Calculations on AuSbTe (C2/c) with GGA-PBEsol yield a theoretical minimum direct energy gap of 0.411 eV.
Calculations on Mg2AuBaSi (I4mm) with MS2 yield a V/N of 24.3 A^3/atom.
Calculations on Ir3Mn (P4/mmm) (+2.25% biaxial strain in (110), no Poisson relaxation) with MS1 (remark: not the ground state) yield a magnetic moment per atom of 0.00 μ_B/atom.
With HSE, we obtain for PbSnGa2Sr3 (Imm2) a Debye temperature ΘD from the average sound velocity of 229.3 K.
Calculations on W6MoTa (Cmmm) with GGA-PBEsol yield a Debye temperature ΘD from the average sound velocity of 378.1 K.
Calculations on GeSi5 (C2/m) with r²SCAN yield a lowest optical phonon frequency at Γ (imaginary shown as negative) of 92.03 cm-1.
With HSE12s, we obtain for SnSi3 (R-3m) (+3% biaxial strain in the (0001) plane) a theoretical electronic band gap of 0.52 eV.
With PET-MAD-S 1.6 (machine-learned potential), we obtain for B3N2P (I-4m2) a formation energy per atom of -0.60 eV atom⁻¹.
Calculations on WPt2Ni (I-4m2) with GGA-PBEsol yield a lowest optical phonon frequency at Γ (imaginary shown as negative) of 128.2 cm-1, a phonon-limited in-plane resistivity ρab at 300 K of 13.72 μΩ·cm, a c-axis ρe-ph at 300 K of 33.92 μΩ·cm, an electron-phonon coupling strength λ of 0.318 and an electron mean free path at 300 K of 6.447 nm.
With HSE, we obtain for Na3TeF (Pm-3m) (biaxially strained by -2.4% in the (001) plane) a theoretical electronic band gap of 3.22 eV.
Calculations on HgPdF6 (R-3) with PBEsol+U yield a V/N of 13.9 A^3/atom.
Calculations on LaLiSTe (P3m1) with HSE (remark: without LO-TO splitting) yield a highest phonon wavenumber at q = 0 (without LO–TO splitting) of 355 cm-1.